InGaZnO4 (amorphous, quench rate = 3 K/ps), In atom (neighbours O at 2.17, 2.17, 2.19, 2.24, 2.28 and 2.31 Å; nearest metal Ga at 3.14 Å; 3.12 Å from the defect) at interstitial H (charge +1; as a hydroxyl; nearest metals Ga at 2.3 Å, In at 2.5 Å, In at 2.8 Å, In at 3.1 Å and Zn at 3.2 Å); r²SCAN (remark: such values missed their lab check, which had only other elements; a learned potential made the glass); ¹¹⁵In quadrupole coupling C_Q (eQV_zz/h) 147 MHz; EFG asymmetry parameter η 0.81
amorphous In-Ga-Zn-O (In:Ga:Zn = 2:1:3), In atom (bonded to 6 O; 2.73 Å from the defect) at interstitial H (charge -1; as a hydroxyl; nearest metals Zn at 2.4 Å, Zn at 2.6 Å, In at 2.7 Å, In at 2.7 Å and Zn at 2.8 Å); LAK on r2SCAN geometries (remark: such values missed their lab check, which had only other elements; a learned potential made the glass; it may ionize in a larger cell; metals trap two of the electrons, and in HSE06 such forms are almost never as stable as charge +1; includes a lasting rearrangement of the glass); ¹¹⁵In quadrupole coupling C_Q (eQV_zz/h) -300 MHz
amorphous In-Ga-Zn-O (In:Ga:Zn = 5:1:3), In atom (bonded to 6 O at 2.11 to 2.39 Å), quenched structure 4, no defects; r2SCAN with semicore states (remark: such values missed their lab check, which had only other elements; a learned potential made the glass); ¹¹⁵In quadrupole coupling C_Q (eQV_zz/h) -98 MHz
amorphous In-Ga-Zn-O (In:Ga:Zn = 10:1:1), In atom (bonded to 5 O; to 6 O without the defect; 2.31 Å from the defect) at an O vacancy (charge +2; the missing O was bonded to 2 In, 1 Ga and 1 Zn; nearest metals Zn at 1.9 Å, In at 2.3 Å, In at 2.5 Å, Ga at 2.5 Å and Ga at 3.6 Å); HSE06 on r2SCAN geometries (remark: such values missed their lab check, which had only other elements; a learned potential made the glass); ¹¹⁵In quadrupole coupling C_Q (eQV_zz/h) 338 MHz
amorphous In-Ga-Zn-O (In:Ga:Zn = 2:1:1), In atom (bonded to 5 O at 2.06 to 2.29 Å), quenched structure 5, no defects; HSE06 on r2SCAN geometries (remark: such values missed their lab check, which had only other elements; a learned potential made the glass); ¹¹⁵In quadrupole coupling C_Q (eQV_zz/h) -214 MHz
amorphous In-Zn oxide (In:Zn = 2:1), In atom (bonded to 4 O; to 5 O without the defect; 2.44 Å from the defect) at an O vacancy (charge +2; the missing O was bonded to 3 In and 1 Zn; nearest metals Zn at 1.9 Å, In at 2.1 Å, In at 2.4 Å, In at 2.9 Å and In at 3.3 Å); LAK on r2SCAN geometries (remark: such values missed their lab check, which had only other elements; a learned potential made the glass; includes a lasting rearrangement of the glass); ¹¹⁵In quadrupole coupling C_Q (eQV_zz/h) -245 MHz
amorphous In-Ga-Zn oxide (In:Ga:Zn = 3:1:2), In atom (bonded to 5 O; 2.96 Å from the defect) at interstitial H (charge +1; as a hydroxyl; nearest metals Zn at 2.3 Å, Zn at 2.3 Å, In at 2.6 Å, In at 2.9 Å and In at 3.0 Å); r²SCAN (remark: such values missed their lab check, which had only other elements; a learned potential made the glass); ¹¹⁵In quadrupole coupling C_Q (eQV_zz/h) -405 MHz; EFG asymmetry parameter η 0.81
amorphous In-Ga-Zn-O (In:Ga:Zn = 1:1:2), In atom (with a share of the trapped electrons; neighbours O at 2.14, 2.14, 2.39 and 2.46 Å; nearest metal Zn at 2.60 Å; 1.85 Å from the defect) at an O vacancy holding one H (charge -1; as H on metal; the missing O was bonded to 2 In and 2 Zn; nearest metals Zn at 1.6 Å, In at 1.9 Å, Zn at 2.3 Å, In at 2.8 Å and Zn at 3.5 Å); LAK on r2SCAN geometries (remark: such values missed their lab check, which had only other elements; a learned potential made the glass; metals trap two of the electrons, and in HSE06 such forms are almost never as stable as charge +1); ¹¹⁵In quadrupole coupling C_Q (eQV_zz/h) -379 MHz; EFG asymmetry parameter η 0.84
amorphous In-Ga-Zn-O (In:Ga:Zn = 4:1:1), In atom (bonded to 5 O; 3.19 Å from the defect) at an O vacancy (charge +2; the missing O was bonded to 2 In and 1 Ga; nearest metals In at 2.1 Å, In at 2.2 Å, Ga at 2.2 Å, In at 3.2 Å and In at 3.9 Å); HSE06 on r2SCAN geometries (remark: such values missed their lab check, which had only other elements; a learned potential made the glass); ¹¹⁵In quadrupole coupling C_Q (eQV_zz/h) 194 MHz
amorphous indium-gallium oxide (3:1 In:Ga), In atom (bonded to 6 O at 2.07 to 2.38 Å), quenched structure 2, no defects; r²SCAN (remark: such values missed their lab check, which had only other elements; a learned potential made the glass); ¹¹⁵In quadrupole coupling C_Q (eQV_zz/h) 113 MHz; EFG asymmetry parameter η 0.13
amorphous In-Ga-Zn-O (In:Ga:Zn = 5:1:6), In atom (bonded to 5 O; 3.72 Å from the defect) at an O vacancy holding one H (charge +1; as H on metal; the missing O was bonded to 1 In and 3 Zn; nearest metals Zn at 1.8 Å, In at 2.1 Å, Zn at 2.4 Å, Zn at 2.4 Å and In at 3.6 Å); HSE06 on r2SCAN geometries (remark: such values missed their lab check, which had only other elements; a learned potential made the glass); ¹¹⁵In quadrupole coupling C_Q (eQV_zz/h) 112 MHz
amorphous In-Ga-Zn-O (In:Ga:Zn = 4:2:3), In atom (bonded to 6 O at 2.11 to 2.23 Å), quenched structure 6, no defects; HSE06 on r2SCAN geometries (remark: such values missed their lab check, which had only other elements; a learned potential made the glass); ¹¹⁵In quadrupole coupling C_Q (eQV_zz/h) -117 MHz
In2O3 with an amorphous structure, In atom (bonded to 6 O; 3.74 Å from the defect) at an O vacancy holding one H (charge +1; as H on metal; the missing O was bonded to 3 In; nearest metals In at 1.9 Å, In at 2.0 Å, In at 2.9 Å, In at 3.6 Å and In at 3.7 Å); r²SCAN (remark: such values missed their lab check, which had only other elements; a learned potential made the glass); ¹¹⁵In quadrupole coupling C_Q (eQV_zz/h) 113 MHz; EFG asymmetry parameter η 0.24